## reaction CH<sub>3</sub>COOH + Si(CH<sub>3</sub>)(OSiH<sub>3</sub>)<sub>3</sub> → Si(CH<sub>3</sub>)(OSiH<sub>3</sub>)<sub>2</sub>(OC(O)(CH<sub>3</sub>)) + SiH<sub>3</sub>(OH) in aqueous solution, non-ionized species at 1 mol·L⁻¹ in pure water, solvent not modeled explicitly
LC-ωPBE-D3(BJ)/SMD//B3LYP-D4 results
remark: checked against only a few measurements
ΔG<sub>rxn</sub> at 25 °C: 27.4 kJ mol⁻¹

## the aqueous conversion of [Ta(H3SiO4)2(OH)3(H2O)] (distorted octahedral, singlet, ligand bound by 2 O, protonated at O ×6) to [TaO(H3SiO4)2(OH)(H2O)2] (octahedral, singlet, ligand bound by 2 O, protonated at O ×6), balanced by liquid water; ligand, in any protonation state: silicate
PBE0-D3(BJ)/SMD//B3LYP-D4 with no outer waters results
remark: not checked against measurements
ΔG°(25 °C): 12.0 kJ mol⁻¹

## vacancy-compensated Pb-doped ZrO<sub>2</sub> (monoclinic, P21/c) with 9.38% Pb on cation sites and 4.69% vacancies on O sites, zero stress, one Zr<sub>29</sub>Pb<sub>3</sub>O<sub>61</sub> special quasirandom structure (SQS)
r²SCAN results
one third of the trace of the static dielectric tensor at fixed strain: 22.2
smallest principal value of ε<sub>r</sub>^S (static): 18.9
ε<sub>2</sub>^S (static, ε<sub>1</sub>^S ≤ ε<sub>2</sub>^S ≤ ε<sub>3</sub>^S, principal values): 23.8
highest principal static relative permittivity at constant strain: 24.0

## aqueous [WO(OH)2(H2O)3]²⁺, octahedral, singlet
B3LYP-D4/C-PCM with 12 explicit outer waters results
mean bond length ⟨W–O<sub>oxo</sub>⟩: 1.717 Å
average tungsten–hydroxide bond distance: 1.842 Å
average W–O<sub>w</sub> bond distance: 2.144 Å
⟨n<sub>HB</sub>⟩ donated to outer-shell waters: 7.7
mean count of accepted hydrogen bonds from outer-sphere water: 0.3

## Bi + O⁺ dissociation channel of gas-phase BiO⁺
ωB97M-V//ωB97X-D3(BJ) results
remark: not checked against measurements
energy of dissociation at 0 K: 9.07 eV

## C (Fd-3m), Ge on C's site next to a vacancy of C, charge -2, atom: Ge with 6 C at 2.00 Å, part of the defect
PBEsol ΔSCF on r2SCAN geometries results
remark: such values missed their lab check
Ge 2p core-level shift with respect to Ge_C in the 0 charge state: -2.65 eV

## monoclinic HfO2 (P21/c), Zr on Hf's site, neutral, averaged over directions
r2SCAN + T-matrix and Boltzmann transport results
remark: this method missed its lab check; the host's anharmonic force constants fit less well than usual
κ<sub>lat</sub>(300 K) at a defect concentration of 1×10¹⁷ cm⁻³: 13.0 W/(m K)
phonon thermal conductivity at 300 K and a defect density of 1 × 10¹⁸ cm⁻³: 13.0 W/(m K)
lattice heat conductivity for 1 × 10¹⁹ defects per cubic centimeter at 300 K: 13.0 W/(m K)
lattice thermal conductivity at 300 K for a defect concentration of 1 × 10²⁰ cm⁻³: 12.6 W/(m K)
phonon heat conductivity for 1 × 10²¹ defects per cubic centimeter at 300 K: 10.4 W/(m K)

## the Y vacancy on Y-terminated CrB-type YSi(010), ideal cut, lowest-energy termination
r2SCAN + transition-state theory with r2SCAN vibrations results
remark: this method missed its lab check on pure metals' adatoms; uses lower magnetic states in which it wasn't relaxed; this ideal face wouldn't be stable in equilibrium
decimal logarithm of the defect diffusivity in cm²/s for surface migration across [001] at 300 °C: -25.3
log10 of the surface-layer thickness–diffusivity product for mass transport (δD, cm^3 s^-1), 100 °C, across [001], at exact stoichiometry: -53.8
log10 of the surface-layer thickness–diffusivity product for mass transport (δD, cm^3 s^-1), 300 °C, across [001], at exact stoichiometry: -38.2
log10 of the surface-layer thickness–diffusivity product for mass transport (δD, cm^3 s^-1), 400 °C, across [001], at exact stoichiometry: -33.9

## hcp Ru(0001) with a thin melt-quenched TiN overlayer, layer atom density 43 per nm², sample mean (N = 2), simulation cell area 101 Å²
LAK + Boltzmann transport results
remark: the same calculation in r2SCAN missed its lab check; a learned potential made the layer; so thin a layer can crystallize, which makes the result depend on the cell
surface diffuseness 1 − p (0 = fully specular): 0.669
dρ/d(1/t) per surface in the thick-film limit: 4.80 μΩ cm nm

## ordered InAs<sub>0.25</sub>P<sub>0.75</sub> (P-43m), Ta<sub>i</sub>, ordered compound, μ<sub>i</sub> set to the pure elements
r2SCAN+rVV10 with HSE06 band edges results
remark: a lower state may be missing; not checked against measurements
energy of defect formation with the Fermi level at the gap centre: 3.32 eV
q minimizing the formation energy E<sub>f</sub>(q) at E<sub>F</sub> = E<sub>g</sub>/2 above the VBM: 2 e

## Ti-substituted Hf<sub>0.5</sub>Zr<sub>0.5</sub>O<sub>2</sub> (monoclinic, P21/c) with a Ti cation fraction of 6.25%, Hf<sub>15</sub>Zr<sub>15</sub>Ti<sub>2</sub>O<sub>64</sub> SQS supercell, one configuration, matched to the polar phase's (111) plane at +2% biaxial strain, own lowest-energy orientation
r²SCAN results
remark: not checked against measurements
minimum pseudocubic lattice parameter: 4.951 Å
median of the three pseudocubic lattice parameters: 5.127 Å
longest pseudocubic lattice constant: 5.311 Å

## LaPd<sub>2</sub>Si<sub>2</sub> (I4/mmm), (001) single crystal, transport along [100], fully diffuse surface scattering (p = 0)
r2SCAN + a Boltzmann size-effect model results
remark: not checked against measurements; its bulk resistivity comes from a calculation that missed its lab check
film resistivity ρ at t = 5 nm, T = 295 K: 41.4 uOhm cm
film resistivity ρ at t = 10 nm, T = 295 K: 34.0 uOhm cm
film resistivity ρ at t = 20 nm, T = 295 K: 29.6 uOhm cm

## gaseous Al(NH2), name: amidoaluminium
ωB97X-D3(BJ) results
ω_1 (harmonic, 6 modes in ascending order): 427 cm-1
ω_2 (harmonic, 6 modes in ascending order): 464 cm-1
ω_3 (harmonic, 6 modes in ascending order): 755 cm-1
ω_4 (harmonic, 6 modes in ascending order): 1560 cm-1
ω_5 (harmonic, 6 modes in ascending order): 3561 cm-1
ω_6 (harmonic, 6 modes in ascending order): 3650 cm-1

## aqueous cleavage of the Si-O bond of Si(OH)2-O in the ring Si(OH)2O(Si(OH)2O)3 (a cluster model of SiO2) by HF, 3 added explicit waters, c(etchant) = 1 mol/L, along the associative path
ωB97M-V/C-PCM//B3LYP-D4 results
remark: this method missed its lab check
ΔG<sub>PC</sub> relative to isolated reactants (T = 25 °C): -5.0 kJ mol⁻¹

## adatom of oxygen on the RhAl(110) surface terminated by a mixed aluminum–rhodium layer, weakest-bound O at 5.3 atoms/nm² (4/cell), most stable site, others still adsorbed
rev-vdW-DF2 results
maximum host-atom displacement induced by all O atoms in the cell: 0.24 Å
total host strain energy E<sub>strain</sub> from all O atoms in the cell: 0.76 eV

## SiHOC(CH<sub>3</sub>)(CHC(CH<sub>3</sub>)(O)) surface species on Rh(211)
r2SCAN+rVV10//rev-vdW-DF2 results
remark: the same calculation in rev-vdW-DF2 missed its lab check; a bond is so stretched that an adsorbate may be little more than its pieces; some starts fell apart, so it may be short-lived; the slab's lower magnetic state isn't used
E<sub>form</sub> using CH<sub>4</sub>, H<sub>2</sub>O, SiH<sub>4</sub> and H<sub>2</sub> gases as references: 1.40 eV

## gas-phase elimination of an atomic hydrogen anion from GaHBr⁻ to leave GaBr
ωB97M-V//ωB97X-D3(BJ) results
remark: not checked against measurements
energy of dissociation at 0 K: 2.27 eV

## interstitial hydrogen in amorphous indium gallium zinc oxide (In:Ga:Zn = 1:1:4), structure 4, 156 atoms per cell
HSE06 (relaxed in HSE06) results
remark: a learned potential made the glass; the activation energy is too high, to judge by measurements
effective long-range hopping barrier with the deepest site as energy zero, charge +1: 1.17 eV

## hexagonal La<sub>2</sub>O<sub>3</sub>, V<sub>O</sub>, charge -1, spin 1/2, on the O site with 6 La at a mean 2.73 Å, about C3v symmetry, nucleus: La with 6 O at 2.34 to 2.73 Å, 6.13 Å from the atom with the most spin, mean of 3 alike
r2SCAN on HSE06 geometries results
remark: this charge is never the stable one; the defect's images may have set the spin's place
net unpaired spin inside the atomic Voronoi polyhedron: -0.004 electrons

## N at the coincidence interface of Ir(111) with Ta-terminated WC-type TaN(0001), one solute atom per 1.02 nm², matched at 16:13 surface cells, rotated by 13.9°, TaN strained by 2.7% and 2.7%
RPBE results
remark: the same calculation in r2SCAN missed its lab check; an idealized interface, with no sites tried inside the TaN; the conductor would break within itself first
Δ(2γ_int) per solute atom in the Rice-Wang model, solute on the Ir fracture surface (negative = embrittling): -0.24 eV

## perovskite CaSnO3, stress-free, space group Pnma
HSE06 on r2SCAN+rVV10 geometries results
remark: not checked against measurements
theoretical VBM–CBM gap: 4.28 eV

## the gas-phase dissociation ZrCl3(NH2) → ZrCl3 + NH2
PBE0-D3(BJ)//ωB97X-D3(BJ) results
remark: not checked against measurements
bond dissociation energy D_0: 4.16 eV

## β-MoSi<sub>2</sub> (P6<sub>2</sub>22), W<sub>i</sub>
r²SCAN results
remark: may be far off, from a poor partition
Bader charge of the W atom in charge state +2: -0.86 e
Bader charge of the W atom in charge state 0: -0.57 e

## an O vacancy with added H near the interface of amorphous HfO2 on amorphous InGaZnO4, 0.0 Å into the amorphous HfO2 from interface 1
r²SCAN results
remark: one site in one model; the passivant doesn't stay bonded at the defect; its depth differs with its charge; this method missed its lab check
oxygen-hydrogen bond length, charge state +3: 0.997 Å
harmonic O-H stretch wavenumber, charge state +3: 3081 cm-1
anharmonic O-H stretch wavenumber, charge state +3: 2676 cm-1
harmonic O–deuterium stretch wavenumber, q = +3: 2243 cm-1
anharmonic O-deuterium stretching vibrational frequency in the +3 charge state: 2035 cm-1

## 4H-SiC, C<sub>i</sub>–Al<sub>Si</sub> center, 4H polytype, charge 0, spin 1/2, on the quasi-cubic site of Si, about Cs symmetry, nucleus: Si with 4 C at 1.85 to 1.90 Å, 4.54 Å from the atom with the most spin, mean of 2 alike
PBEsol on HSE06 geometries results
net unpaired spin inside the atomic Voronoi polyhedron: 0.006 electrons

## gas-phase ion-pair formation e⁻ + AsH2(OEt) → AsH(OEt)⁺ + H⁻ + e⁻
ωB97M-V//ωB97X-D3(BJ) results
remark: not checked against measurements
thermochemical onset at 0 K: 9.96 eV

## MgAl<sub>2</sub>O<sub>4</sub> glass, reaction Al-O + H2O → Al-OH + H-O of one molecule with one Al-O bond, one representative bond, d(Al–O) = 1.78 Å, forming ∠Al–O–Al = 112° and 117°, attacked Al bound to 4 O, leaving O to 3 Al
r2SCAN+rVV10 results
remark: not checked against measurements; a learned potential made the glass; other bonds change too; the search is unsure in glasses with a metal
ΔE(free molecule + empty glass → pre-reaction complex): 0.08 eV

## reduced-density amorphous InGaZnO<sub>4</sub> (ρ = 5.24 g cm⁻³), O atom (of those within 4 Å) whose 1s level changes most at an O vacancy (charge 0)
LAK with a full core hole on r2SCAN geometries results
remark: such values missed their lab check; a learned potential made the glass; some sites include a lasting rearrangement of the glass
centroid of the O K-edge X-ray absorption spectrum between 528 and 548 eV, broadened by 1 eV, aligned to the experimental peak of ZnO and averaged over 17 sites: 538.46 eV
lowest O K-edge XAS centroid among 17 sites (528–548 eV window, 1 eV broadening, aligned to the experimental peak of ZnO): 538.03 eV
O K-edge NEXAFS centroid position over 528–548 eV, highest among 17 sites, after broadening by 1 eV and aligning to the peak measured for ZnO: 538.76 eV
1σ spread of the O K-edge absorption centroid over 17 sites: 0.23 eV
E<sub>centroid</sub> (O K-edge XAS, 528–548 eV, 1 eV broadening, calibrated to expt. ZnO peak, avg. of the 4 sites bonded to 1 In + 2 Ga): 538.53 eV
site-averaged O K-edge XANES centroid for O coordinated by 1 In + 1 Ga + 1 Zn (3 sites, range 528–548 eV, broadening 1 eV, aligned to the experimental ZnO peak): 538.41 eV

## C adatoms on the Si-terminated (011) surface of PtSi (axes b < a < c), surface cell area 1.58 nm²
optB88-vdW//rev-vdW-DF2 results
remark: not checked against measurements; the surface itself rearranges
mean energy of formation per adsorbate from CH<sub>4</sub>(g) and H<sub>2</sub>(g) at 10.1 per nm²: 3.24 eV

## Ga DB backed by three N atoms near the interface of SiO<sub>2</sub> with the polar faces of GaN, 0.7 Å into the GaN from interface 1, the Ga face, (0001), of GaN against SiO2, total charge 0, reaction: Ga• + H2O → Ga-OH + H
r2SCAN + transition-state theory with a kT/h prefactor results
remark: one path at one site in one model; the released atom ends up bonded, not free; may include a change elsewhere in the stack; not checked against measurements
log10 of the ZPE-corrected forward rate constant in s⁻¹ at 125 °C: -3.6
log10 of the ZPE-corrected forward rate constant in s⁻¹ at 400 °C: 3.4

## the gas-phase dissociative ionization e⁻ + SnMe2(vinyl) → SnMe(vinyl)⁺ + CH3 + 2 e⁻
r2SCAN-D4//ωB97X-D3(BJ) results
remark: not checked against measurements
thermochemical onset at 0 K: 9.11 eV

## CH4 adsorbed on Ru(0001)
r2SCAN+rVV10//rev-vdW-DF2 results
remark: the same calculation in rev-vdW-DF2 missed its lab check
adsorption energy E<sub>ads</sub> (negative = bound): -0.18 eV